Simulation summary

According to r²SCAN, Hf2TiN (Immm) has an electron-phonon coupling constant λ of 0.320 and an electronic mean free path at T = 300 K of 6.268 nm.
According to PBEsol, Ga₂PdPtTi₂ (P6̄m2, #187) (pressure: 16 GPa) has a density of states within about 0.2 eV of the Fermi energy of 0.561 states/eV per atom.
At the HSE06 level, AgAuInPd (I4̄m2, #119) (-2.4% (100) biaxial strain) shows a frequency of the lowest Γ-point optical mode (negative values denote imaginary frequencies) of 93.93 cm^-1.
At the r2SCAN+rVV10 level, Br₃Ge₄I₅ (Cm, #8) shows a me* of 0.35 m₀.